PBE0-D3(BJ)//ωB97X-D3(BJ) predicts that the gas-phase dissociative electron attachment e⁻ + AlH3(OMe2) → AlH2(OMe2)⁻ (as loosely held pieces) + H (remark: not checked against measurements) has a thermodynamic threshold energy at 0 K of 3.10 eV.
r2SCAN-D4//ωB97X-D3(BJ) predicts that neutral loss of C₆H₆ on electron ionization of gaseous W(C₆H₆)(CO)₃ (products: W(CO)₃⁺ + C₆H₆ + 2 e⁻) (remark: not checked against measurements) has a thermodynamic threshold energy at 0 K of 11.43 eV.
B2GP-PLYP-D3(BJ)//ωB97X-D3(BJ) predicts that the gas-phase dissociative electron attachment e⁻ + SiF2(NEtMe) → SiF(NEtMe)⁻ + F (remark: not checked against measurements) has a thermodynamic threshold energy at 0 K of 4.81 eV.
ωB97M-V//ωB97X-D3(BJ) predicts that the gas-phase dissociative ionization e⁻ + GaMe(vinyl) → GaMe⁺ + C2H3 + 2 e⁻ (remark: not checked against measurements) has a thermodynamic threshold energy at 0 K of 9.53 eV.
B2GP-PLYP-D3(BJ)//ωB97X-D3(BJ) gives gas-phase negative ion formation via e⁻ + AsO₂Br → AsO₂ + Br⁻ (remark: not checked against measurements) a thermodynamic threshold energy at 0 K of -1.16 eV.
PBE0-D3(BJ)//ωB97X-D3(BJ) predicts that the gas-phase ion-pair formation e⁻ + SbEtCl2 → SbEtCl⁺ + Cl⁻ + e⁻ (remark: not checked against measurements) has a thermodynamic threshold energy at 0 K of 7.74 eV.
ωB97M-V//ωB97X-D3(BJ) gives the gas-phase ion-pair formation e⁻ + HfFCl → HfF⁺ + Cl⁻ + e⁻ (remark: not checked against measurements; spin-contaminated) a thermodynamic threshold energy at 0 K of 8.58 eV.
CCSD(T)//ωB97X-D3(BJ) gives the gas-phase dissociative ionization e⁻ + SiOF(OH) → SiO(OH) + F⁺ + 2 e⁻ (remark: not checked against measurements) a thermodynamic threshold energy at 0 K of 23.68 eV.
CCSD(T)//ωB97X-D3(BJ) gives the gas-phase dissociative electron attachment e⁻ + B(OMe) → B⁻ + OCH3 (remark: not checked against measurements) a thermodynamic threshold energy at 0 K of 5.95 eV.
r2SCAN-D4//ωB97X-D3(BJ) gives the gas-phase dissociative electron attachment e⁻ + Zn(MeCp)2 → Zn(MeCp)⁻ (rearranged) + MeCp (remark: not checked against measurements) a thermodynamic threshold energy at 0 K of 0.63 eV.
r2SCAN-D4//ωB97X-D3(BJ) predicts that the gas-phase dissociative ionization e⁻ + HfCp(NH2)2 → Hf(NH2)2⁺ + Cp + 2 e⁻ (remark: not checked against measurements) has a thermodynamic threshold energy at 0 K of 10.47 eV.
CCSD(T)//ωB97X-D3(BJ) gives dissociative ionization of gas-phase SnF₃Cl by electron impact to give SnF₂Cl⁺ + F + 2e⁻ (remark: not checked against measurements) a thermodynamic threshold energy at 0 K of 14.19 eV.
CCSD(T)//ωB97X-D3(BJ) predicts that the gas-phase ion-pair formation e⁻ + RhMe(CO) → Rh(CO)⁺ + CH3⁻ + e⁻ (remark: not checked against measurements; some of this molecule's thresholds have a large triples correction) has a thermodynamic threshold energy at 0 K of 10.21 eV.
r2SCAN-D4//ωB97X-D3(BJ) gives the gas-phase ion-pair formation e⁻ + AuCl(PMe3) → AuCl⁻ + PMe3⁺ + e⁻ (remark: not checked against measurements) a thermodynamic threshold energy at 0 K of 8.58 eV.
r2SCAN-D4//ωB97X-D3(BJ) gives the gas-phase dissociative electron attachment e⁻ + WOCl4(PMe3) → WCl4(PMe3)⁻ + O (remark: not checked against measurements) a thermodynamic threshold energy at 0 K of 3.89 eV.
B2GP-PLYP-D3(BJ)//ωB97X-D3(BJ) predicts that the gas-phase dissociative ionization e⁻ + MoO2Me → Mo(O)Me + O⁺ + 2 e⁻ (remark: not checked against measurements) has a thermodynamic threshold energy at 0 K of 20.44 eV.
r2SCAN-D4//ωB97X-D3(BJ) predicts that dissociative ionization of gaseous GeH₃(NiPr₂) into GeH₂(NiPr₂) + H⁺ + 2 e⁻ by electron impact (remark: not checked against measurements) has a thermodynamic threshold energy at 0 K of 16.75 eV.
r2SCAN-D4//ωB97X-D3(BJ) predicts that the gas-phase ion-pair dissociation e⁻ + BHFCl → BHF⁺ + Cl⁻ + e⁻ (remark: not checked against measurements) has a thermodynamic threshold energy at 0 K of 9.81 eV.
PBE0-D3(BJ)//ωB97X-D3(BJ) predicts that the gas-phase dissociative electron attachment e⁻ + NEt2 → CH3CH2NCH2 + CH3⁻ (parent molecule: diethylaminyl radical) (remark: not checked against measurements) has a thermodynamic threshold energy at 0 K of 1.25 eV.
B2GP-PLYP-D3(BJ)//ωB97X-D3(BJ) predicts that the gas-phase ion-pair formation e⁻ + TaFCl4 → TaCl4⁺ + F⁻ + e⁻ (remark: not checked against measurements) has a thermodynamic threshold energy at 0 K of 9.07 eV.
r2SCAN-D4//ωB97X-D3(BJ) gives the gas-phase ion-pair dissociation e⁻ + RhCl(CO) → Rh(CO)⁺ + Cl⁻ + e⁻ (remark: not checked against measurements; a ground state's spin is unsure) a thermodynamic threshold energy at 0 K of 7.91 eV.
B2GP-PLYP-D3(BJ)//ωB97X-D3(BJ) gives the gas-phase dissociative ionization e⁻ + MoO(Me-amd) → Mo(Me-amd)⁺ + O + 2 e⁻ (Me-amd: N,N'-dimethylacetamidinato) (remark: not checked against measurements) a thermodynamic threshold energy at 0 K of 12.50 eV.
B2GP-PLYP-D3(BJ)//ωB97X-D3(BJ) predicts that the gas-phase dissociative ionization e⁻ + Ir(Me-amd)(C2H4)2 → Ir(C2H4)2⁺ + Me-amd + 2 e⁻ (Me-amd: N,N'-dimethylacetamidinato) (remark: not checked against measurements; a ground state's spin is unsure) has a thermodynamic threshold energy at 0 K of 11.22 eV.
PBE0-D3(BJ)//ωB97X-D3(BJ) predicts that the gas-phase dissociative ionization e⁻ + V(NMe2)4 → V(NMe2)3⁺ + NMe2 + 2 e⁻ (remark: not checked against measurements) has a thermodynamic threshold energy at 0 K of 8.77 eV.
CCSD(T)//ωB97X-D3(BJ) gives the gas-phase dissociative electron attachment e⁻ + BF2(OH) → BF2 + OH⁻ (remark: not checked against measurements) a thermodynamic threshold energy at 0 K of 4.67 eV.
B2GP-PLYP-D3(BJ)//ωB97X-D3(BJ) gives dissociative electron capture by SeH yielding Se⁻ + H in the gas phase (remark: not checked against measurements) a thermodynamic threshold energy at 0 K of 1.18 eV.
r2SCAN-D4//ωB97X-D3(BJ) gives the gas-phase ion-pair formation e⁻ + SnMe3(NHMe) → SnMe3⁻ + NHMe⁺ (rearranged) + e⁻ (remark: not checked against measurements) a thermodynamic threshold energy at 0 K of 7.37 eV.
r2SCAN-D4//ωB97X-D3(BJ) predicts that the gas-phase dissociative electron attachment e⁻ + SiCl3(NEt2) → SiCl2(NEt2) + Cl⁻ (remark: not checked against measurements) has a thermodynamic threshold energy at 0 K of 1.03 eV.
ωB97M-V//ωB97X-D3(BJ) gives gas-phase negative ion formation via e⁻ + IrH₂F → IrH₂ + F⁻ (remark: not checked against measurements) a thermodynamic threshold energy at 0 K of 0.73 eV.
B2GP-PLYP-D3(BJ)//ωB97X-D3(BJ) predicts that dissociative electron ionisation of isolated WOCl₄(AsH₃) (products: WOCl₄, AsH₃⁺, 2 e⁻) (remark: not checked against measurements) has a thermodynamic threshold energy at 0 K of 10.17 eV.
CCSD(T)//ωB97X-D3(BJ) gives dissociative ionization of gaseous TiCl₂I into TiClI + Cl⁺ + 2 e⁻ by electron impact (remark: not checked against measurements) a thermodynamic threshold energy at 0 K of 17.40 eV.
PBE0-D3(BJ)//ωB97X-D3(BJ) gives the gas-phase dissociative ionization e⁻ + TiCl(NMe2) → TiCl⁺ + NMe2 + 2 e⁻ (remark: not checked against measurements) a thermodynamic threshold energy at 0 K of 10.53 eV.